With DFT (r2SCAN), we obtain for Ti2VSi2 (P4/mbm) a density of states within about 0.4 eV of the Fermi level of 0.562 states/eV per atom and a highest zone-centre vibration of the computed cell of 492.1 cm⁻¹. Calculations on tetragonal Pd$_{2}$Ni$_{4}$ZnCd$_{5}$ (#139) with DFT-PBEsol yield a density of states within about 0.4 eV of the Fermi level of 0.416 states/eV per atom. Calculations on SnAs3 (Pmm2) with DFT-PBEsol yield a density of states within about 0.4 eV of the Fermi level of 0.407 states/eV per atom and a highest zone-centre vibration of the computed cell of 193.9 cm⁻¹. With hybrid DFT (HSE06), we obtain for the scandium rhodium copper boride ScRh2CuB (P4/mmm) a density of states within about 0.4 eV of the Fermi level of 0.223 states/eV per atom and a highest zone-centre vibration of the computed cell of 705.8 cm⁻¹. Calculations on orthorhombic V$_{6}$Mo$_{3}$MnCr$_{2}$ (#65) (under uniaxial strain of +1.2% in the [010] direction) with AM05 yield a density of states within about 0.4 eV of the Fermi level of 0.795 states/eV per atom. With DFT (r2SCAN), we obtain for orthorhombic Sc$_{3}$Hf$_{2}$AlRh$_{6}$ (#71) ((010) in-plane biaxial strain of -1.2%) a density of states within about 0.4 eV of the Fermi level of 0.573 states/eV per atom, an energy relative to the unstrained cell of 1.422 meV/atom and a mean in-plane stress, positive in tension of -0.556 GPa. With HSEsol, we obtain for tetragonal Cu$_{2}$VTe$_{4}$ (#111) a density of states within about 0.4 eV of the Fermi level of 0.514 states/eV per atom. With hybrid DFT (HSE06), we obtain for tetragonal HfPd$_{2}$Al (#123) a density of states within about 0.4 eV of the Fermi level of 0.476 states/eV per atom. Calculations on orthorhombic Ti$_{2}$PtNiSi$_{2}$ (#31) with DFT-PBEsol (remark: doubtful: the average over energy may be far from the value at the Fermi level itself, and can even change the other way) yield a density of states within about 0.4 eV of the Fermi level of 0.477 states/eV per atom. With DFT (r2SCAN), we obtain for Fe2Pd7 (Fmmm) a density of states within about 0.4 eV of the Fermi level of 0.630 states/eV per atom, a spin polarisation near the Fermi level of -51.16 % and a largest spin moment on one atom of 3.564 μB. With DFT (r2SCAN), we obtain for rhombohedral SrPd$_{4}$O$_{8}$ (#166) a density of states within about 0.4 eV of the Fermi level of 0.777 states/eV per atom. Calculations on rhombohedral Y$_{2}$SeS (#160) with r2SCAN+rVV10 yield a density of states within about 0.4 eV of the Fermi level of 0.224 states/eV per atom. With DFT-PBEsol, we obtain for cubic Y$_{3}$AlN (#221) a density of states within about 0.4 eV of the Fermi level of 0.381 states/eV per atom and a highest zone-centre vibration of the computed cell of 436.1 cm⁻¹. Calculations on cubic Nb$_{6}$PdPt (#200) with hybrid DFT (HSE06) yield a density of states within about 0.4 eV of the Fermi level of 0.759 states/eV per atom. With DFT (LDA), we obtain for trigonal YSc$_{2}$C$_{2}$ (#164) a density of states within about 0.4 eV of the Fermi level of 0.538 states/eV per atom. Calculations on triclinic Lu$_{2}$Sc$_{4}$TaO$_{12}$ (#1) with DFT-PBEsol (remark: doubtful: the average over energy may be far from the value at the Fermi level itself, and can even change the other way) yield a density of states within about 0.4 eV of the Fermi level of 0.554 states/eV per atom. With DFT (LDA), we obtain for orthorhombic Fe$_{6}$AlGaGe$_{4}$ (#71) a density of states within about 0.4 eV of the Fermi level of 0.725 states/eV per atom, a spin polarisation near the Fermi level of -52.60 % and a largest spin moment on one atom of 1.532 μB. Calculations on Ta4Zr3TiSi4 (C2/m) with DFT (r2SCAN) yield a density of states within about 0.4 eV of the Fermi level of 0.580 states/eV per atom, a highest zone-centre vibration of the computed cell of 403.1 cm⁻¹ and an energy of mixing from TaTiSi and TaZrSi in the I4/mmm structure of 8.696 meV/atom. Calculations on TiIr3 (R-3m) with DFT (r2SCAN) yield a density of states within about 0.4 eV of the Fermi level of 0.692 states/eV per atom, a shear modulus (Hill average) of 181.5 GPa, a Young's modulus (Hill average) of 458.3 GPa, an elastic constant C11 of 610.0 GPa, an elastic constant C12 of 201.6 GPa and an elastic constant C13 of 154.2 GPa. With DFT (LDA), we obtain for orthorhombic CuAl (#51) (lattice parameters set to AgAl values) a density of states within about 0.4 eV of the Fermi level of 0.282 states/eV per atom and a highest zone-centre vibration of the computed cell of 192.6 cm⁻¹. With DFT (LDA), we obtain for tetragonal RuRhSn$_{4}$ (#97) (remark: doubtful) a density of states within about 0.4 eV of the Fermi level of 0.491 states/eV per atom. Calculations on orthorhombic Y$_{4}$AsBi$_{2}$Sb (#65) with rev-vdW-DF2 yield a density of states within about 0.4 eV of the Fermi level of 0.167 states/eV per atom. With HISS, we obtain for InScTi2Ag2 (I4mm) a density of states within about 0.4 eV of the Fermi level of 0.448 states/eV per atom, a spin polarisation near the Fermi level of -0.94 % and a largest spin moment on one atom of 1.700 μB. Calculations on alpha-Zr (P63/mmc) with DFT-PBEsol yield a density of states within about 0.4 eV of the Fermi level of 1.188 states/eV per atom, a Drude plasma energy (mean over directions) of 4.171 eV, a Drude plasma energy (in the basal plane) of 3.991 eV, a Drude plasma energy (along c) of 4.508 eV, a resistivity times mean free path, ρλ (mean over directions) of 12.40 10⁻¹⁶ Ω m² and a resistivity times mean free path, ρλ (in the basal plane) of 14.79 10⁻¹⁶ Ω m².